Formula & Symmetry & Method & Calculated band gap [eV] \\
\hline
ScAlBN3 & P3m1 & HSEsol & 3.76 \\